First-principles data

## LaYNi8Ge2 (space group Immm)
MACE-MPA-0 (machine-learned potential) results
shear modulus (Hill average): 61.42 GPa
Young's modulus (Hill average): 161.0 GPa
highest zone-centre vibration of the computed cell: 284.6 cm⁻¹
energy of mixing from LaNi4Ge and YNi4Ge in the Cmmm structure: -2.139 meV/atom
Poisson's ratio (Hill average): 0.311
longitudinal speed of sound in a polycrystal: 5.271 km/s

## Al2Si2O7 (space group C2/m)
SevenNet-l3i5 (machine-learned potential) results
shear modulus (Hill average): 66.53 GPa
Young's modulus (Hill average): 178.3 GPa
highest zone-centre vibration of the computed cell: 1225 cm⁻¹
Poisson's ratio (Hill average): 0.340
longitudinal speed of sound in a polycrystal: 9.068 km/s
transverse speed of sound in a polycrystal: 4.464 km/s